Simulation summary

Task: estimate the HSE06 result for GaIn₃N₂As₂ (space group Cm).
Answer: ΔEf -0.05 eV per atom

Task: estimate the LAK result for chalcopyrite ZnSiSb₂ (remark: doubtful: it includes the strain energy of another functional's geometry).
Answer: ΔEf -0.03 eV per atom